DFT results

compound	space group	system	functional	surface energy per unit area [J/m²]
Mn$_2$Si(P$_2$O$_7$)$_2$ (001)	C2/c, No. 15	outermost layer O, subsurface O and P	r2SCAN+U	0.90
Y$_2$ZnO$_4$ (001)	C2/m, No. 12	outermost layer O, subsurface Y	DFT-r2SCAN	0.85
MoCr$_2$C (010)	Cmcm, No. 63	outermost layer C, subsurface 2 Cr	DFT-r2SCAN	2.80
CrN	P63/mmc	(10-10) surface, ending in N over 2 Cr	DFT-r2SCAN	2.11